Calculations on S at the Σ9 (111)/(-1-15)[1-10] asymmetric tilt grain boundary in fcc Cu (1.0 solute atoms/nm²) with DFT-PBEsol (remark: the same calculation in r2SCAN missed its lab check; a lower structure may exist) yield an E_seg at the most stable site (reference: most stable site in bulk Cu, negative = bound) of -0.59 eV.